| crystal | symmetry | case | method | remark | result |
|---|---|---|---|---|---|
| β-Si3N4 | P63/m | Ta on Si's site, charge 0, spin 1/2, about Cs symmetry, nucleus: Ta with 5 N at 1.94 to 2.73 Å, part of the defect and with the most spin | DD-PBE0 on HSE06 geometries | - | spin-up minus spin-down electron count in the atom's Voronoi cell 0.624 electrons |
| YPtP | P-6m2 | geometry optimized at the r²SCAN level | PBEsol + Boltzmann transport with a constant relaxation time | the same calculation in r2SCAN missed its lab check on Hall coefficients for a constant mean free path; a component's sign depends on the scattering that is assumed | ordinary Hall coefficient for B ∥ a and ωcτ ≪ 1 at 295 K (RH < 0 for electrons) 0.467 ×10⁻¹⁰ m³/C; weak-field ordinary Hall constant at 295 K for a c-axis field (positive if hole-like) 13.6 ×10⁻¹⁰ m³/C; low-field ordinary Hall constant at 295 K, averaged over field directions (positive if hole-like) 4.86 ×10⁻¹⁰ m³/C |
| the gas-phase dissociative electron attachment e⁻ + TaBr5 → TaBr4 + Br⁻ | - | - | CCSD(T)//ωB97X-D3(BJ) | not checked against measurements | thermodynamic threshold energy at 0 K -0.48 eV |
| amorphous WO3 surface bearing 4.1 OH groups per square nanometer, a model of the native oxide on W metal | - | MoO2Cl2 adsorbed on a full inhibitor layer of bis(dimethylamino)dimethylsilane (bound by SiMe2(NMe2)2 + 2 H* → SiC4H13N* + C2H7N; 2.0 per nm²), less one molecule per cell,, simulation cell cross-section 1.46 nm² | transition-state theory on optB88-vdW//r2SCAN+rVV10 | not checked against measurements; one patch of a glass that a learned potential made; with estimated vibrations | Arrhenius desorption activation energy of the intact molecule at 400 °C 1.31 eV; log10 of the rate constant for non-dissociative desorption in s⁻¹ at 250 °C 5.2; log10 of the rate constant for non-dissociative desorption in s⁻¹ at 400 °C 8.0; log10 of the rate constant for non-dissociative desorption in s⁻¹ at 550 °C 9.8 |
| the gas-phase reaction BiH2(NMe2) → BiH2 + NMe2 | - | - | a collision-limit estimate on ωB97M(2)//PBE0-D3(BJ) | not checked against measurements | upper-bound log10 k(p→∞) at 200 °C, with k in s⁻¹ -0.5; upper-bound log10 k(p→∞) at 300 °C, with k in s⁻¹ 2.8; upper-bound log10 k(p→∞) at 400 °C, with k in s⁻¹ 5.0 |
| otherwise H-covered 3C-SiC(001)-2×1 | - | band of the bend of CH bonded to C and Si (the lower in wavenumber of 2 such; one mode per cell) at the reacting site after the step C2H2(g) → C2H2* (at the two atoms of one dimer (bare Si and bare Si)), supercell cross-section 1.5 nm² | DFT (PBEsol) | the product may have lower forms | ν̃_harm 713 cm-1 |
| amorphous In-Ga-Zn oxide (In:Ga:Zn = 3:1:1) | - | In atom (neighbours O at 2.07, 2.07, 2.08, 2.24 and 2.37 Å; nearest metal Zn at 3.10 Å; 3.65 Å from the defect) at an O vacancy (charge +1; the missing O was bonded to 2 In and 1 Zn; nearest metals In at 1.5 Å, In at 2.5 Å, Zn at 2.7 Å, Ga at 3.2 Å and In at 3.5 Å) | LAK on r2SCAN geometries | not checked against measurements; a learned potential made the glass; the isotropic part lacks core polarization; this form is never the stable one in HSE06 | isotropic hyperfine interaction with the indium-115 nucleus 72.8 MHz; A_min(¹¹⁵In) (hyperfine principal value of smallest magnitude) 70.1 MHz; ¹¹⁵In hyperfine interaction along the principal axis of second-strongest coupling 70.5 MHz; ¹¹⁵In hyperfine coupling tensor principal component (largest in magnitude) 77.7 MHz |
| gaseous SeH(NEtMe)⁺ | - | doublet, cation of: (ethylmethylamido)hydridoselenium | ωB97X-D3(BJ) | the ion is at best metastable | stockholder (Hirshfeld) charge on Se 0.39 e; Hirshfeld net atomic charge of the lone H substituent at the central Se 0.10 e; Hirshfeld charge on the NEtMe ligand 0.51 e; net Hirshfeld spin population at the Se site 0.38; Hirshfeld spin population on the terminal H atom bonded to the central Se 0.01; Hirshfeld spin on the ethylmethylamide ligand 0.61 |
| Si(001)–SiO2 interface model 2 | - | Si atom (bonded to 1 H at 1.46 Å and 3 O at 1.61 to 1.62 Å; 2.6 Å into the amorphous SiO2 from the interface) in a stack | HSE06 ΔSCF | atoms' shifts narrowly missed their lab check; one small model of the interface; the frozen core made Si's shifts 12% too large in test molecules; includes this model's interface dipole | core-level shift (CLS) of Si 2p from its mean binding energy at interior sites of the silicon layer 3.06 eV |
| Σ9 (114)[1-10] symmetric tilt grain boundary in CsCl-type RuAl | - | - | DFT (r2SCAN) | not checked against measurements | GB energy 1.645 J m⁻²; V_exc/A 0.26 Å |
| dimolybdenum nitride | I41/amd | unsupported Ø 0.55 nm nanowire with [110] axial orientation, made, 12 atoms per unit cell, composition Mo8N4 | PBEsol + non-self-consistent spin-orbit coupling on rescaled r2SCAN geometries | partly reconstructed from the ideal cut; functionals differ widely on its moments; its moments gain little, and may vanish with more k-points | Fermi-level density of states D(EF) after broadening (EF lying in the energy gap) 0.387 states/(eV atom) |
| amorphous SiO2 with 4.1 OH per nm² | - | Cl atom (in BCl; bonded to B) of the adsorbed product of the step O-H* + O-BCl2* → (O)2BCl* + HCl (earlier: BCl3 binds at O-H and loses Cl as HCl), coverage 0.69 per nm² | r2SCAN ΔSCF on r2SCAN+rVV10 geometries | its lab check passed, but had no case like this; one small patch, and a learned potential made the glass; the surface is metastable, as it has a lower form; the product may have lower forms | Cl 2p3/2 XPS peak position on a binding-energy scale zeroed at the adsorbate-free surface's vacuum level and calibrated with one measured line 205.80 eV |
| W(NtBu)2(NMe2)2 adsorbed on Si(100)-(2×1), with one Cl on each dimer atom | - | molecular adsorbate, areal density 0.42 nm⁻² | HSE06-D3//r2SCAN+rVV10 | not checked against measurements; the gap nearly closes, so it's sensitive to the cell and method | binding energy to the surface (negative if bound) -0.67 eV |
| cyclo[C(CHC)CHCHCHCH](ads) on Ru(0001) | - | - | optB88-vdW//rev-vdW-DF2 | the same calculation in rev-vdW-DF2 missed its lab check | formation energy (reference species: CH4(g), H2(g)) 5.77 eV |
| amorphous Al2O3 with 7.2×10¹⁴ OH/cm² | - | reaction APTES → C9H22NO3Si* + H* (by N-H scission; APTES = (3-aminopropyl)triethoxysilane), 1.11 nm² surface unit cell, gas-phase pressure of 10 Pa | transition-state theory on rev-vdW-DF2//r2SCAN+rVV10 | this method missed its lab check on sticking probabilities; crowded by its periodic images; one patch of a glass that a learned potential made; the product can fall back, so it assumes a further step that takes 1 s; the slab has a lower form; with estimated vibrations | log10 of the net rate per site in s⁻¹ at 150 °C, ignoring competing reactions -14.3; log10 of the net rate per site in s⁻¹ at 250 °C, ignoring competing reactions -11.8; log10 of the net rate per site in s⁻¹ at 350 °C, ignoring competing reactions -11.5; log10 of the net rate per site in s⁻¹ at 450 °C, ignoring competing reactions -12.4 |
| clean Mo(110) | - | surface Mo atom (bonded to H and 10 Mo, and to C and Hf of the adsorbate; 0.1 Å above the adsorbate-free surface's top heavy atom; one of 2 alike) beside reacted HfCp2Cl2 (split into C10H9ClHf (on Mo), H (on Mo) and Cl (on Mo)), areal coverage of 0.89 per square nanometer | r2SCAN ΔSCF on r2SCAN+rVV10 geometries | its lab check passed, but had no case like this; other products may be lower | Mo 3d5/2 XPS peak position on a Fermi-referenced binding-energy scale calibrated with one measured line 227.79 eV; Mo 3d5/2 core-level shift with respect to the substrate line -0.11 eV; Mo 3d5/2 CLS in the initial-state approximation, relative to the substrate peak 0.00 eV; final-state (screening) contribution to the Mo 3d5/2 binding energy shift from the substrate line -0.11 eV |
| reduced-density amorphous InGaZnO4 (ρ = 5.53 g cm⁻³) | - | O atom (bonded to 4 In; 3.03 Å from the defect) at an O vacancy holding one H (charge +1; as H on metal; the missing O was bonded to 2 In and 1 Ga; nearest metals Ga at 2.0 Å, In at 2.1 Å, In at 2.7 Å, Ga at 3.0 Å and Zn at 3.3 Å) | HSE06 on r2SCAN geometries | such values missed their lab check; a learned potential made the glass | ¹⁷O QCC (C_Q) -2.24 MHz |
| wurtzite ZnO with Na on 25% of the cation sites and Ga on 25% of the cation sites | - | stress-free, one quasi-random Zn24Na12Ga12O48 cell | DFT (r2SCAN) | the same calculation in r2SCAN+rVV10 missed its lab check; the gap is narrow, which makes responses unsure | high-frequency relative permittivity ε∞ perpendicular to c 3.84; high-frequency relative permittivity ε∞ along c 3.91 |
| silicon vacancy (V_Si) in the vicinity of the Si(001)-Si4O5N2 interface | - | site with 4 bonded Si neighbours, 5.0 Å into Si from interface 2 | TASK | one site in one model; the defect moves or rebonds away from this site; a nearby site is lower; a lower state of another sort isn't counted; the same calculation in HSE06 missed its lab check | Fermi energy relative to the Si VBM at which charge states 0 and -1 are equally stable 0.47 eV |
| fluorosilicate glass (SiOF) with 7% F (modelled as Si36F8O68) | - | one NH3 molecule, at one cell's bottleneck, in a ring of 8 Si and 8 O atoms, centred 2.28 Å from the nearest atom of the undisturbed glass, closest contact H to O 2.07 Å | transition-state theory on r2SCAN+rVV10 | not checked against measurements; the glass is a bond-switching model; may hold only below about 10^5 Pa; uncertain by an order of magnitude or more; a real film may be far more permeable | decimal logarithm of the permeability P (mol m⁻¹ s⁻¹ Pa⁻¹) of that simulation cell in the dilute-gas limit at 25 °C -18.2 |
| an isolated pair of neutral Ar and K atoms | - | lowest electronic state found, classical scattering by the repulsive part of the potential, by centre-of-mass energy | scalar-relativistic ωB97M-V | not checked against measurements | σMT(E = 100 eV) 3.82 Å²; σMT(E = 300 eV) 2.08 Å²; σMT(E = 1000 eV) 0.919 Å²; σMT(E = 3000 eV) 0.395 Å² |
| rutile TiO2 with 2 Ga_Ti and 1 V_O per 8-f.u. cell | - | lowest-energy arrangement considered, (101) film with in-plane lattice parameters fixed to those of SnO2, SG P1 | r2SCAN+rVV10 | not checked against measurements; for one orientation of the dopants | average Ga bond length 1.941 Å; length of the shortest bond to any gallium atom 1.867 Å; ECoN(Ga) 4.8; maximum displacement of gallium atoms from their ideal sites 0.42 Å; average Ti bond length 1.942 Å; length of the shortest bond to any titanium atom 1.745 Å |
| adsorbed SiHCl on Rh(211) | - | - | r2SCAN+rVV10//rev-vdW-DF2 | the same calculation in rev-vdW-DF2 missed its lab check; some starts fell apart, so it may be short-lived; the slab's lower magnetic state isn't used | formation energy relative to SiH4(g), HCl(g) and H2(g) -3.40 eV |
| CH3CH2CH2CH2(a) → CH3CH2CH2CH(a) + H(a) on the Ir(211) facet | - | - | harmonic transition-state theory on r2SCAN+rVV10//rev-vdW-DF2 | the same calculation in rev-vdW-DF2 missed its lab check on barriers | log10 of the forward rate constant in s⁻¹ at 200 °C 13.0; log10 of the forward rate constant in s⁻¹ at 300 °C 13.1; log10 of the forward rate constant in s⁻¹ at 400 °C 13.1; log10 of the reverse rate constant in s⁻¹ at 300 °C, per site at unit coverages 7.0 |
| gaseous GeCl2I2 | - | name: dichlorodiiodogermane | B2GP-PLYP-D3(BJ)//ωB97X-D3(BJ) | not checked against measurements; probably a little low, as the bonds to iodine come out too short | EA_v 1.31 eV; VDE (anion) 3.22 eV |
| a-In–Ga–Zn–O with cation ratio In:Ga:Zn = 1:3:2 | - | 10 O atoms (those within 4 Å of the defect) at an O vacancy (charge +2; the missing O was bonded to 2 Ga and 1 Zn; nearest metals Ga at 2.3 Å, Zn at 2.7 Å, Ga at 3.2 Å, Ga at 3.4 Å and Zn at 3.5 Å) | DFT (r2SCAN) | not checked against measurements; a learned potential made the glass; without the cell's charged background, about 0.2 eV higher per unit of positive charge | site-averaged initial-state O 1s CLBE shift relative to the same sites without the defect 0.27 eV |
| isolated cobalt adatom on an unsupported 2H-WSe2 monolayer | - | - | r2SCAN+rVV10 | - | preferred charge state when the Fermi level lies at the middle of the band gap 0.00 e |
| Ni(CO) on the Ni/Si-terminated NiSi(010) surface (b < a < c setting) | - | - | rev-vdW-DF2 | this method missed its lab check | E_f (vs. Ni(s), CH4(g), H2O(g), H2(g)) 0.63 eV |
| gas-phase reaction Ir(thd)(chd) → Ir(thd) + chd | - | chd: 1,3-cyclohexadiene, thd: 2,2,6,6-tetramethyl-3,5-heptanedionato | r2SCAN-D4//PBE0-D3(BJ) | not checked against measurements | bond dissociation enthalpy at 298 K 412.8 kJ/mol |
| surface reaction CH3CNC(CH3)NC(CH2)CH2* → CH2C(CH2)NC(CH3)NCCH2* + H* on the Ni-terminated δ-Ni2Si(100) surface (axes b < a < c) | - | - | rev-vdW-DF2 | - | dTS(C-H), breaking bond 1.54 Å; magnitude of the TS imaginary frequency with the slab atoms held fixed 938 cm-1; q_ads(TS), net Bader charge -1.24 e; E_ZPE(TS) − E_ZPE(IS) -0.16 eV |
| gas-phase reaction Pt(CH3)3Cp → Pt(CH3)2 + cyclo[CH(CH3)CHCHCHCH] | - | - | rev-vdW-DF2//PBE0-D3(BJ) | the same calculation in ωB97M-V missed its lab check on main-group barriers | ΔH‡(298 K), single step 176.4 kJ/mol |
| a-HfO2 with OH coverage of 6.7 nm⁻² | - | C atom (bonded to H and 2 C) of intact adsorbed acetylacetone (enol), areal coverage of 0.84 per square nanometer | r2SCAN ΔSCF on r2SCAN+rVV10 geometries | its lab check passed, but had no case like this; one small patch, and a learned potential made the glass | C 1s XPS peak position on a binding-energy scale zeroed at the adsorbate-free surface's vacuum level and calibrated with one measured line 289.67 eV |